Relaxed structures from a DFT study of CH3NC(CH3)O adsorbed on Co(0001)

They can include metastable forms and reference structures, such as a clean host or a free molecule. Learned potentials proposed many of the starting structures, and made any amorphous part.

A slab (C3Co64H6NO, net moment 104.2 μB), relaxed in rev-vdW-DF2 with the first 32 atoms held:
75
Lattice="9.913 0 0 -4.9565 8.5849 0 0 0 25" pbc="T T F"
Co 0 1.431 6
Co 2.478 1.431 6
Co 4.957 1.431 6
Co 7.435 1.431 6
Co -1.239 3.577 6
Co 1.239 3.577 6
Co 3.717 3.577 6
Co 6.196 3.577 6
Co -2.478 5.723 6
Co 0 5.723 6
Co 2.478 5.723 6
Co 4.957 5.723 6
Co -3.717 7.87 6
Co -1.239 7.87 6
Co 1.239 7.87 6
Co 3.717 7.87 6
Co 1.239 0.715 8.001
Co 3.717 0.715 8.001
Co 6.196 0.715 8.001
Co 8.674 0.715 8.001
Co 0 2.862 8.001
Co 2.478 2.862 8.001
Co 4.957 2.862 8.001
Co 7.435 2.862 8.001
Co -1.239 5.008 8.001
Co 1.239 5.008 8.001
Co 3.717 5.008 8.001
Co 6.196 5.008 8.001
Co -2.478 7.154 8.001
Co 0 7.154 8.001
Co 2.478 7.154 8.001
Co 4.957 7.154 8.001
Co 0.008 1.426 10.036
Co 2.487 1.426 10.031
Co 4.967 1.443 10.044
Co 7.442 1.426 10.033
Co -1.229 3.571 10.03
Co 1.25 3.574 10.036
Co 3.739 3.563 10.05
Co -2.487 5.705 10.049
Co 0.008 5.719 10.035
Co 2.488 5.717 10.034
Co -3.709 7.865 10.03
Co -1.227 7.863 10.028
Co 1.247 7.864 10.037
Co 3.725 7.862 10.035
Co 6.186 3.586 10.086
Co 4.982 5.709 10.052
Co 1.243 0.713 11.974
Co 3.714 0.695 11.961
Co 6.213 0.691 11.968
Co 8.686 0.709 11.98
Co 7.472 2.846 11.957
Co 0.013 2.855 11.98
Co 2.466 2.857 11.97
Co -1.212 5.003 11.964
Co 1.245 5.005 11.982
Co 3.702 5.022 11.96
Co 0.008 7.147 11.976
Co -2.463 7.165 11.956
Co 2.484 7.151 11.982
Co 4.953 7.166 11.964
Co 4.952 2.837 12.078
Co 6.216 5.026 12.123
O 5.08 2.879 14.001
N 6.159 4.892 14.076
H -2.945 6.818 14.319
C 5.618 3.838 14.67
C -3.154 5.924 14.926
H -2.197 5.584 15.359
H 6.084 6.23 15.742
C 5.597 3.684 16.168
H 5.178 2.705 16.42
H 6.61 3.77 16.59
H 4.981 4.469 16.633

A slab (C3Co64H6NO, net moment 104.2 μB), relaxed in rev-vdW-DF2 with the first 32 atoms held:
75
Lattice="9.913 0 0 -4.9565 8.5849 0 0 0 25" pbc="T T F"
Co 0 1.431 6
Co 2.478 1.431 6
Co 4.957 1.431 6
Co 7.435 1.431 6
Co -1.239 3.577 6
Co 1.239 3.577 6
Co 3.717 3.577 6
Co 6.196 3.577 6
Co -2.478 5.723 6
Co 0 5.723 6
Co 2.478 5.723 6
Co 4.957 5.723 6
Co -3.717 7.87 6
Co -1.239 7.87 6
Co 1.239 7.87 6
Co 3.717 7.87 6
Co 1.239 0.715 8.001
Co 3.717 0.715 8.001
Co 6.196 0.715 8.001
Co 8.674 0.715 8.001
Co 0 2.862 8.001
Co 2.478 2.862 8.001
Co 4.957 2.862 8.001
Co 7.435 2.862 8.001
Co -1.239 5.008 8.001
Co 1.239 5.008 8.001
Co 3.717 5.008 8.001
Co 6.196 5.008 8.001
Co -2.478 7.154 8.001
Co 0 7.154 8.001
Co 2.478 7.154 8.001
Co 4.957 7.154 8.001
Co 0 1.418 10.045
Co 2.487 1.425 10.035
Co 4.974 1.42 10.047
Co -1.243 3.563 10.043
Co 1.247 3.567 10.035
Co 3.727 3.567 10.037
Co 6.215 3.564 10.045
Co -2.47 5.721 10.025
Co 0.014 5.718 10.025
Co 2.486 5.712 10.034
Co 4.958 5.716 10.027
Co -3.709 7.865 10.034
Co -1.23 7.866 10.033
Co 1.251 7.877 10.045
Co 3.724 7.875 10.045
Co 7.444 1.446 10.092
Co 1.244 0.707 11.979
Co 3.725 0.708 11.978
Co 6.196 0.685 12.04
Co 8.686 0.683 12.042
Co 2.483 2.847 11.983
Co 0.017 2.86 11.967
Co 4.95 2.863 11.969
Co -1.222 5.032 11.951
Co 1.238 4.989 11.977
Co 3.729 4.988 11.979
Co 6.19 5.034 11.952
Co -0.004 7.142 11.967
Co 2.485 7.087 11.958
Co 4.974 7.14 11.969
Co -2.471 7.159 11.975
Co 7.439 2.939 12.095
O 7.439 0.54 13.7
N 7.433 2.775 14.064
C 7.434 1.562 14.539
H 6.545 4.56 14.724
H -1.593 4.548 14.757
C 7.425 3.934 14.949
C 7.428 1.195 15.996
H 7.402 3.658 16.012
H 7.452 0.104 16.085
H 6.524 1.575 16.494
H 8.301 1.618 16.515

A slab (C3Co64H6NO, net moment 104 μB), relaxed in rev-vdW-DF2 with the first 32 atoms held:
75
Lattice="9.913 0 0 -4.9565 8.5849 0 0 0 25" pbc="T T F"
Co 0 1.431 6
Co 2.478 1.431 6
Co 4.957 1.431 6
Co 7.435 1.431 6
Co -1.239 3.577 6
Co 1.239 3.577 6
Co 3.717 3.577 6
Co 6.196 3.577 6
Co -2.478 5.723 6
Co 0 5.723 6
Co 2.478 5.723 6
Co 4.957 5.723 6
Co -3.717 7.87 6
Co -1.239 7.87 6
Co 1.239 7.87 6
Co 3.717 7.87 6
Co 1.239 0.715 8.001
Co 3.717 0.715 8.001
Co 6.196 0.715 8.001
Co 8.674 0.715 8.001
Co 0 2.862 8.001
Co 2.478 2.862 8.001
Co 4.957 2.862 8.001
Co 7.435 2.862 8.001
Co -1.239 5.008 8.001
Co 1.239 5.008 8.001
Co 3.717 5.008 8.001
Co 6.196 5.008 8.001
Co -2.478 7.154 8.001
Co 0 7.154 8.001
Co 2.478 7.154 8.001
Co 4.957 7.154 8.001
Co 0.007 1.434 10.034
Co 2.489 1.424 10.027
Co 4.965 1.425 10.035
Co 1.24 3.569 10.034
Co 3.728 3.577 10.024
Co 6.22 3.564 10.047
Co -2.455 5.708 10.047
Co 2.478 5.723 10.032
Co 4.956 5.723 10.022
Co -3.712 7.859 10.024
Co -1.23 7.864 10.035
Co 1.244 7.867 10.038
Co 3.717 7.869 10.032
Co 7.44 1.445 10.056
Co -1.222 3.567 10.095
Co -0.01 5.711 10.056
Co 6.142 5.038 11.933
Co 1.265 0.683 11.954
Co 3.733 0.706 11.977
Co 6.2 0.719 11.985
Co 8.673 0.7 11.962
Co 0.067 2.822 12.027
Co 2.519 2.855 11.954
Co 4.954 2.851 11.963
Co 1.252 5.015 11.962
Co 3.704 5.01 11.967
Co -0.002 7.148 11.985
Co -2.471 7.161 11.964
Co 2.472 7.157 11.982
Co 4.948 7.164 11.967
Co 7.427 2.888 12.087
Co -1.267 5 12.088
N -1.933 3.973 13.842
O 0.044 2.833 13.976
H 6.139 5.039 13.995
C -0.936 3.395 14.553
C 6.91 4.586 14.649
H 6.389 3.839 15.269
H -2.618 5.402 15.282
C -0.934 3.387 16.056
H -0.038 2.865 16.405
H 8.084 2.881 16.448
H -0.939 4.412 16.455

A slab (C3Co64H6NO, net moment 104.1 μB), relaxed in rev-vdW-DF2 with the first 32 atoms held:
75
Lattice="9.913 0 0 -4.9565 8.5849 0 0 0 25" pbc="T T F"
Co 0 1.431 6
Co 2.478 1.431 6
Co 4.957 1.431 6
Co 7.435 1.431 6
Co -1.239 3.577 6
Co 1.239 3.577 6
Co 3.717 3.577 6
Co 6.196 3.577 6
Co -2.478 5.723 6
Co 0 5.723 6
Co 2.478 5.723 6
Co 4.957 5.723 6
Co -3.717 7.87 6
Co -1.239 7.87 6
Co 1.239 7.87 6
Co 3.717 7.87 6
Co 1.239 0.715 8.001
Co 3.717 0.715 8.001
Co 6.196 0.715 8.001
Co 8.674 0.715 8.001
Co 0 2.862 8.001
Co 2.478 2.862 8.001
Co 4.957 2.862 8.001
Co 7.435 2.862 8.001
Co -1.239 5.008 8.001
Co 1.239 5.008 8.001
Co 3.717 5.008 8.001
Co 6.196 5.008 8.001
Co -2.478 7.154 8.001
Co 0 7.154 8.001
Co 2.478 7.154 8.001
Co 4.957 7.154 8.001
Co 0.008 1.417 10.02
Co 2.488 1.424 10.033
Co 7.438 1.427 10.032
Co 1.259 3.578 10.017
Co 3.742 3.569 10.048
Co 2.473 5.724 10.025
Co 4.963 5.718 10.021
Co -3.709 7.86 10.029
Co -1.23 7.866 10.033
Co 1.237 7.862 10.034
Co 3.718 7.86 10.027
Co 4.965 1.441 10.055
Co -1.23 3.588 10.056
Co 6.212 3.568 10.072
Co -2.466 5.707 10.068
Co -0.02 5.71 10.06
Co 0.07 2.823 11.93
Co 3.657 5.036 11.946
Co 1.259 0.702 11.972
Co 3.735 0.72 11.979
Co 6.205 0.695 11.974
Co 8.695 0.686 11.963
Co 7.531 2.794 12.012
Co 2.497 2.852 11.963
Co 1.232 5.003 11.965
Co 6.139 5.077 11.99
Co -0.013 7.141 11.985
Co -2.47 7.166 11.973
Co 2.465 7.162 11.978
Co 4.951 7.171 11.961
Co 4.962 2.876 12.063
Co -1.282 4.974 12.138
O 5.821 4.082 13.666
N -1.807 3.936 13.859
C 6.88 3.599 14.272
H 0.25 3.854 14.297
C -0.7 3.535 14.749
H -0.66 2.444 14.9
H 7.214 1.833 15.469
H 5.556 2.506 15.525
C 6.621 2.758 15.487
H -0.799 4.037 15.726
H 6.892 3.314 16.399

A slab (C3Co64H6NO, net moment 104 μB), relaxed in rev-vdW-DF2 with the first 32 atoms held:
75
Lattice="9.913 0 0 -4.9565 8.5849 0 0 0 25" pbc="T T F"
Co 0 1.431 6
Co 2.478 1.431 6
Co 4.957 1.431 6
Co 7.435 1.431 6
Co -1.239 3.577 6
Co 1.239 3.577 6
Co 3.717 3.577 6
Co 6.196 3.577 6
Co -2.478 5.723 6
Co 0 5.723 6
Co 2.478 5.723 6
Co 4.957 5.723 6
Co -3.717 7.87 6
Co -1.239 7.87 6
Co 1.239 7.87 6
Co 3.717 7.87 6
Co 1.239 0.715 8.001
Co 3.717 0.715 8.001
Co 6.196 0.715 8.001
Co 8.674 0.715 8.001
Co 0 2.862 8.001
Co 2.478 2.862 8.001
Co 4.957 2.862 8.001
Co 7.435 2.862 8.001
Co -1.239 5.008 8.001
Co 1.239 5.008 8.001
Co 3.717 5.008 8.001
Co 6.196 5.008 8.001
Co -2.478 7.154 8.001
Co 0 7.154 8.001
Co 2.478 7.154 8.001
Co 4.957 7.154 8.001
Co 0.006 1.427 10.034
Co 2.481 1.43 10.036
Co 4.96 1.421 10.025
Co 7.443 1.425 10.032
Co -1.23 3.573 10.032
Co 1.247 3.584 10.046
Co 3.725 3.587 10.043
Co 6.207 3.571 10.024
Co -2.468 5.726 10.025
Co 0.019 5.717 10.044
Co 4.952 5.712 10.043
Co -3.715 7.868 10.036
Co -1.237 7.868 10.035
Co 1.254 7.856 10.045
Co 3.715 7.859 10.046
Co 2.504 5.708 10.09
Co 1.233 0.719 11.983
Co 3.711 0.725 11.977
Co 6.197 0.727 11.966
Co 8.674 0.712 11.977
Co 2.483 2.848 11.967
Co 4.983 2.835 11.95
Co 0.003 2.862 11.977
Co 7.45 2.853 11.975
Co -1.249 5.001 11.966
Co 1.215 5.016 12.035
Co 6.232 4.999 11.95
Co -2.49 7.155 11.978
Co -0.05 7.183 11.96
Co 2.46 7.169 12.037
Co 4.971 7.156 11.968
Co 3.79 4.966 12.098
O 1.703 6.175 13.701
N 3.639 5.048 14.063
H 5.467 4.098 14.442
C 2.58 5.649 14.534
C 4.599 4.47 15.002
H 4.158 3.619 15.549
H 4.954 5.219 15.73
C 2.275 5.792 15.995
H 1.299 6.271 16.12
H 2.271 4.81 16.493
H 3.045 6.405 16.49
